Simulation summary

Compound & Symmetry & Theory & Enthalpy of formation [eV atom⁻¹] \\
\hline
CuZnLa2 & Amm2 & SG4 & -0.2 \\
Ti4Pt4Pb3Si & Pmm2 & DFT (r2SCAN) & -0.7 \\